crystal, space group, case, functional, remark, nuclear quadrupole coupling constant (NQCC) of gallium-69 [MHz], local spin population from Voronoi analysis [electrons]
wurtzite GaN, P63mc, "Be on Ga's site next to Mn on Ga's site, charge +1, spin 1, about Cs symmetry, nucleus: Ga with 4 N at 1.92 to 2.04 Å, 3.19 Å from the atom with the most spin, mean of 2 alike", PBEsol on HSE06 geometries, -, 26.6, 0.012
beta-Ga2O3, C2/m, "Sr on Ga's site, charge +1, spin 1, on the Ga site with 6 O at a mean 2.00 Å, about Cs symmetry, nucleus: Ga with 6 O at 1.93 to 2.07 Å, 2.07 Å from the atom with the most spin, mean of 2 alike", DD-PBE0 on HSE06 geometries, "a lower, rearranged state exists", 15.3, -0.003